DFT results

In the lab, unstrained Pd (phase not stated) shows a band gap of 0 eV (a metal, no gap). dhcp Pd (+3% biaxial strain parallel to (0001), zero out-of-plane strain) was studied in revPBE+SOC, where its calculated E$_g$ equals 0.00 eV.